Simulation summary

According to r2SCAN, Sc4Al2O (space group I4/mmm) (remark: only rough, in a semimetal) has a ratio of the two largest principal plasma energies (smaller/larger) of 0.75.

At the r2SCAN level, the (0001) surface of Y<sub>2</sub>Ni<sub>2</sub>Se (space group R-3m, #166) shows a work function of 4.7 eV.

At the r2SCAN level, orthorhombic bismuth metasilicate (space group Cmc2<sub>1</sub>, #36) shows a r2SCAN electronic dielectric constant of 4.45.

According to r2SCAN, Li<sub>2</sub>BaSiTe<sub>4</sub> (space group I-42m, #121) has a lattice thermal conductivity along the a axis at 300 K from the Boltzmann transport equation with r2SCAN of 2.10 W m⁻¹ K⁻¹, a lattice thermal cond. κ<sub>latt</sub> ∥ b (T = 300 K, r2SCAN, Boltzmann eq.) of 2.10 W m⁻¹ K⁻¹, a κ<sub>L</sub>,c(300 K) from DFT (r2SCAN) + phonon BTE of 1.60 W m⁻¹ K⁻¹, a Λ<sub>50</sub> at 300 K (phonon BTE, r2SCAN) of 20.7 nm, a lattice contribution to the thermal conductivity at 300 K (directional average, single isotope per element, r2SCAN + BTE) of 1.97 W m⁻¹ K⁻¹ and a four-phonon contribution to the total scattering rate of heat-carrying phonons at 300 K (BTE, r2SCAN) of 11.6 %.

According to r2SCAN, Pd<sub>2</sub>AgGa (space group P4/mmm, #123) has a compression modulus of 145 GPa.

According to Ziman's formula (on r2SCAN's electron-phonon coupling, with PBEsol's spin-orbit correction), HfCd (space group P4/nmm, #129) has a temperature coefficient of the phonon-limited resistivity at 300 K (r2SCAN, with any spin-orbit correction) of 0.347 % per K.

At the Boltzmann equation in the hybrid HSE06 level, Mg<sub>3</sub>NiO<sub>4</sub> (space group Pm-3m, #221) (remark: without scattering by spins) shows a lattice thermal conductivity anisotropy ratio κ<sub>max</sub>/κ<sub>min</sub> at 300 K (BTE, HSE06) of 1.00.

According to r2SCAN+U, Ba2CaCoV2F14 (space group C2/c) has a largest site-resolved magnetic moment of 2.62 Bohr magnetons, a saturation magnetisation μ_0M_s of 0.00 T and an energy of the lowest non-ferromagnetic order relative to the ferromagnetic state of -4 meV per magnetic atom.

At the r2SCAN+rVV10 level, the (100) surface of SrZrSi<sub>2</sub>O<sub>7</sub> (space group P2<sub>1</sub>/c, #14) shows a surface formation energy of 1.1 J/m².

According to r2SCAN+U, SrCaMnO<sub>4</sub> (space group I4mm, #107) has a calculated Kane energy E<sub>P</sub> of the lowest direct interband transition of 0.00 eV, a calculated absorption onset relative to the band gap of 0.26 eV, an optical birefringence at 589 nm of 0.061 and a refractive index at 589 nm of 2.64.

According to HSEsol, Zn3TeSe2 (space group Cc) has a high-frequency dielectric constant ε<sub>∞</sub> of 6.65, a frequency of the lowest-lying optic mode at the zone centre of 51 1/cm and a highest zone-centre vibrational frequency including the LO shift of 245 1/cm.

At the r2SCAN level, Cs<sub>2</sub>MnTe<sub>2</sub> (space group Ibam, #72) shows a net magnetic moment μ of 0.0 μB/atom.

At the r2SCAN level, V<sub>2</sub>Ru<sub>2</sub>Ge (space group R-3m, #166) shows a V/N of 13 Å3/atom.

According to r2SCAN, Y<sub>3</sub>Cu<sub>2</sub>Ga<sub>3</sub> (space group Cmcm, #63) has an electrical resistivity due to phonon scattering at 300 K in the direction of highest conductivity, calculated with r²SCAN of 31.40 μΩ·cm.

At the Boltzmann equation in r2SCAN+U level, Na<sub>2</sub>CuF<sub>4</sub> (space group P2<sub>1</sub>/c, #14) shows a wave-like tunneling fraction of the lattice thermal conductivity at 300 K from the Boltzmann transport equation with r2SCAN+U of 21.62 % and an average phonon linewidth-to-frequency ratio at 300 K from the Boltzmann transport equation with r2SCAN+U of 5.29 %.

According to phonons alone in r2SCAN, at 300 K, Na2PdH2 (space group I4/mmm) has a conduction-electron mean free path at 300 K calculated with r2SCAN plus any correction for spin-orbit interaction of 28.6 nm and a ρ<sub>ph</sub>(300 K) from r2SCAN with any SOC correction of 36.32 μΩ·cm.